DFT results

| Formula | Case | Method | Remark | Result |
|---|---|---|---|---|
| amorphous InGaZnO₄ with a low mass density of 4.75 g cm⁻³ | O atom (bonded to 2 Ga and 1 Zn at 1.82 to 2.00 Å), melt-quench model no. 7, without defects | LAK on r2SCAN geometries | such values missed their lab check; a learned potential made the glass; the sign means little, as η is near 1 | ¹⁷O quadrupolar coupling constant C_Q -4.09 MHz |
| a-Ga₂O₃ | O atom (bonded to 3 Ga; 2.74 Å from the defect) at interstitial H (charge -1; as H on metal; nearest metals Ga at 1.6 Å, Ga at 1.9 Å, Ga at 2.8 Å, Ga at 2.9 Å and Ga at 2.9 Å) | r2SCAN | such values missed their lab check; a learned potential made the glass; usually not the lowest form at this charge | ¹⁷O quadrupolar coupling constant C_Q 5.00 MHz; asymmetry parameter η of the electric field gradient tensor 0.60 |
| amorphous multicomponent oxide with In, Ga and Zn cations in a mole ratio of 1:3:2 | O atom (bonded to 2 In, 1 Ga and 1 Zn; 3.88 Å from the defect) at interstitial H (charge -1; as H on metal; nearest metals Zn at 1.6 Å, Ga at 2.2 Å, Zn at 2.7 Å, Ga at 2.9 Å and In at 3.0 Å) | LAK on r2SCAN geometries | such values missed their lab check; a learned potential made the glass; usually not the lowest form at this charge | ¹⁷O quadrupolar coupling constant C_Q 2.62 MHz |
| amorphous multicomponent oxide with In, Ga and Zn cations in a mole ratio of 3:1:1 | O atom (bonded to 2 In and 2 Zn; to 2 In and 1 Zn without the defect; 2.79 Å from the defect) at interstitial H (charge -1; as H on metal; nearest metals Zn at 1.7 Å, In at 1.9 Å, Zn at 2.3 Å, In at 2.7 Å and In at 3.3 Å) | r2SCAN | such values missed their lab check; a learned potential made the glass; usually not the lowest form at this charge; includes a lasting rearrangement of the glass | ¹⁷O quadrupolar coupling constant C_Q 2.84 MHz; asymmetry parameter η of the electric field gradient tensor 0.46 |
| amorphous multicomponent oxide with In, Ga and Zn cations in a mole ratio of 1:2:1 | O atom (bonded to 2 Ga and 2 Zn; 3.35 Å from the defect) at an O vacancy holding one H (charge -1; as H on metal; the missing O was bonded to 3 Ga; nearest metals In at 1.6 Å, Zn at 1.7 Å, In at 2.6 Å, Ga at 2.7 Å and Zn at 3.9 Å) | LAK on r2SCAN geometries | such values missed their lab check; a learned potential made the glass; metals trap two of the electrons, and in HSE06 such forms are almost never as stable as charge +1; the sign means little, as η is near 1 | ¹⁷O quadrupolar coupling constant C_Q -4.00 MHz |
| amorphous multicomponent oxide with In, Ga and Zn cations in a mole ratio of 1:3:6 | O atom (bonded to 3 Ga and 1 Zn; to 3 Ga without the defect; 3.91 Å from the defect) at an O vacancy (charge +2; the missing O was bonded to 1 Ga and 3 Zn; nearest metals Ga at 2.1 Å, Zn at 2.4 Å, Zn at 2.4 Å, Zn at 2.6 Å and Zn at 2.9 Å) | HSE06 on r2SCAN geometries | such values missed their lab check; a learned potential made the glass; includes a lasting rearrangement of the glass | ¹⁷O quadrupolar coupling constant C_Q 3.06 MHz |
| amorphous In-Ga-Zn oxide (In:Ga:Zn = 5:1:3) | O atom (bonded to 1 In, 1 Ga and 2 Zn; 3.93 Å from the defect) at interstitial H (charge +1; as a hydroxyl; nearest metals Zn at 2.3 Å, Zn at 2.6 Å, In at 2.6 Å, In at 2.6 Å and Ga at 2.8 Å) | r2SCAN | such values missed their lab check; a learned potential made the glass | ¹⁷O quadrupolar coupling constant C_Q -2.58 MHz; asymmetry parameter η of the electric field gradient tensor 0.45 |
| amorphous multicomponent oxide with In, Ga and Zn cations in a mole ratio of 4:2:3 | O atom (bonded to 1 In, 1 Ga and 1 Zn; 2.55 Å from the defect) at an O vacancy (charge +2; the missing O was bonded to 1 In, 1 Ga and 1 Zn; nearest metals Zn at 2.0 Å, Ga at 2.5 Å, In at 2.5 Å, Zn at 3.2 Å and Ga at 3.6 Å) | HSE06 on r2SCAN geometries | such values missed their lab check; a learned potential made the glass | ¹⁷O quadrupolar coupling constant C_Q 5.65 MHz |
| amorphous multicomponent oxide with In, Ga and Zn cations in a mole ratio of 2:1:1 | O atom (bonded to 1 In, 1 Ga and 2 Zn at 1.97 to 2.25 Å), melt-quench model no. 7, without defects | LAK on r2SCAN geometries | such values missed their lab check; a learned potential made the glass; the sign means little, as η is near 1 | ¹⁷O quadrupolar coupling constant C_Q -2.20 MHz |
| amorphous multicomponent oxide with In, Ga and Zn cations in a mole ratio of 10:1:1 | O atom (bonded to 4 In; to 3 In without the defect; 3.56 Å from the defect) at an O vacancy (charge 0; the missing O was bonded to 2 In and 1 Zn; nearest metals In at 1.7 Å, In at 1.9 Å, Zn at 2.1 Å, In at 3.4 Å and In at 3.5 Å) | LAK on r2SCAN geometries | such values missed their lab check; a learned potential made the glass; it may ionize in a larger cell | ¹⁷O quadrupolar coupling constant C_Q 4.53 MHz |
| amorphous InZnO_x (In/Zn = 1/2) | O atom (bonded to 3 In and 1 Zn; 2.84 Å from the defect) at interstitial H (charge -1; as H on metal; nearest metals In at 1.9 Å, In at 1.9 Å, In at 3.1 Å, Zn at 3.1 Å and Zn at 3.2 Å) | r2SCAN | such values missed their lab check; a learned potential made the glass; usually not the lowest form at this charge | ¹⁷O quadrupolar coupling constant C_Q -2.70 MHz; asymmetry parameter η of the electric field gradient tensor 0.19 |
| amorphous multicomponent oxide with In, Ga and Zn cations in a mole ratio of 2:2:1 | O atom (bonded to 2 In and 1 Ga; 3.16 Å from the defect) at interstitial H (charge -1; as a hydroxyl; nearest metals Ga at 2.5 Å, In at 2.7 Å, Ga at 3.2 Å, In at 3.2 Å and Ga at 3.5 Å) | LAK on r2SCAN geometries | such values missed their lab check; a learned potential made the glass; it may ionize in a larger cell; metals trap two of the electrons, and in HSE06 such forms are almost never as stable as charge +1; includes a lasting rearrangement of the glass | ¹⁷O quadrupolar coupling constant C_Q 4.48 MHz |
| amorphous In-Zn oxide (In:Zn = 2:1) | O atom (bonded to 4 In; 2.47 Å from the defect) at interstitial H (charge +1; as a hydroxyl; nearest metals In at 2.4 Å, In at 2.7 Å, In at 2.8 Å, In at 2.9 Å and In at 3.3 Å) | HSE06 on r2SCAN geometries | such values missed their lab check; a learned potential made the glass; the sign means little, as η is near 1 | ¹⁷O quadrupolar coupling constant C_Q 1.88 MHz |
| amorphous InZnO_x (In/Zn = 1/5) | O atom (neighbours Zn at 2.03 Å (which has 4 O), In at 2.15 Å (5 O), In at 2.21 Å (5 O), In at 2.28 Å (6 O); 2.7 Å from the defect) at an O vacancy (charge 0; the missing O was bonded to 1 In and 3 Zn; nearest metals Zn at 1.7 Å, Zn at 1.8 Å, Zn at 2.1 Å, In at 2.2 Å and Zn at 2.9 Å) | LAK on r2SCAN geometries | such values missed their lab check; a learned potential made the glass; it may ionize in a larger cell | ¹⁷O quadrupolar coupling constant C_Q -1.21 MHz; asymmetry parameter η of the electric field gradient tensor 0.47 |
| amorphous In-Ga-Zn oxide (In:Ga:Zn = 3:1:2) | O atom (bonded to 1 In, 1 Ga and 1 Zn at 1.82 to 2.08 Å), defect-free, quenched sample 5 | r2SCAN | such values missed their lab check; a learned potential made the glass | ¹⁷O quadrupolar coupling constant C_Q 5.61 MHz; asymmetry parameter η of the electric field gradient tensor 0.51 |
| amorphous InZnO_x (In/Zn = 1/1) | O atom (bonded to 2 In and 2 Zn; 3.74 Å from the defect) at an O vacancy (charge 0; the missing O was bonded to 3 In and 1 Zn; nearest metals In at 2.0 Å, In at 2.4 Å, Zn at 2.6 Å, In at 2.8 Å and Zn at 3.4 Å) | r2SCAN | such values missed their lab check; a learned potential made the glass | ¹⁷O quadrupolar coupling constant C_Q -1.13 MHz; asymmetry parameter η of the electric field gradient tensor 0.80 |